r²SCAN+rVV10 predicts that KCdInAs2 in I-4m2 has a volume per atom of 27.3 Å^3/atom.